Computed values

* ZnHg3SSe2Te (space group Pmm2): r2SCAN crystallographic density D$_{x}$ 7.305 g/cm³, mean nearest-neighbour distance 2.557 Å, a 4.255 Å, cell parameter along the b axis 8.667 Å, unit-cell edge length c 6.070 Å, average distance d$_{avg}$ from Hg to the 4 nearest atoms 2.704 Å
* AlGa$_{2}$Ge (space group No. 123): PBEsol V/N 18 Å^3/atom
* As$_{2}$O$_{2}$Te (space group No. 139): HSE06 (remark: without LO-TO splitting) maximum zone-center phonon frequency (no LO-TO splitting) 400 cm^-1
* Hf2ZrSSe5 (space group Cm), -1% biaxial strain in the (001) plane: HSE06+D3 (remark: without LO-TO splitting) maximum zone-center phonon frequency (no LO-TO splitting) 305 cm^-1
* nickel monoaluminide (space group No. 191): HSE06 calculated bandgap 0.0 eV [experiment: NiAl (CsCl structure, Pm-3m): band gap = 0 eV (metallic, no gap)]
* FeMn$_{5}$ (space group No. 65): r2SCAN (remark: doubtful) V/N 13 Å^3/atom
* ordered MgS$_{0.8}$Se$_{0.2}$ (space group No. 139): PBEsol (remark: doubtful) average electron effective mass 0.33 m_0
* Al$_{2}$RuSc$_{3}$ (space group No. 123): vdW-DF-cx calculated bandgap 0.0 eV